Simulation summary

Calculations on the initial uptake of tetrakis(ethylmethylamido)hafnium with no inhibitor on bare NiAl(110) vs. amorphous SiO$_{2}$ (4.1 OH nm⁻²) (precursor pressure at the surface 10 Pa) with transition-state theory on rev-vdW-DF2//r2SCAN+rVV10 (no better than guessing on published processes) (remark: this method missed its lab check on sticking probabilities; first steps on ideal surfaces, not a film's selectivity; one patch of a glass that a learned potential made; the slab has a lower form; this approach missed its lab check on selectivity; uptake on NiAl(110) may be too high; uptake on SiO2 may be too high) yield a base-10 logarithm of the NiAl(110)-to-SiO$_{2}$ uptake rate ratio at 150 °C of 0.0, a base-10 logarithm of the NiAl(110)-to-SiO$_{2}$ uptake rate ratio at 250 °C of 0.0 and a base-10 logarithm of the NiAl(110)-to-SiO$_{2}$ uptake rate ratio at 350 °C of -0.7.